Compound	Case	Method	Remark	Isotropic ¹³⁹La hyperfine coupling a [MHz]	Axial ¹³⁹La hyperfine coupling b (A∥ = a + 2b) [MHz]
A-La₂O₃	F–vacancy complex (FO–VLa), charge -3, spin 1/2, on the O site with 4 La at a mean 2.39 Å, about Cs symmetry, nucleus: La with 6 O at 2.38 to 2.73 Å and 1 F at 2.48 Å, with the most spin, mean of 2 alike	r²SCAN on HSE06 geometries	hardly checked against measurements for such a metal; the orbital term is left out, and may be large; the isotropic part lacks core polarization	-2.34	5.46